DFT results

When ScAsS(0001) in P3m1, trigonal is calculated with PBEsol, the γ_surf is 0.0 J/m^2. When Al4Si3O12 in I-42d, tetragonal (compare: mixture) is calculated with PBEsol against the same mixture relaxed again, the E(compound) − E(competing-phase mixture) in PBEsol is 15 meV per atom.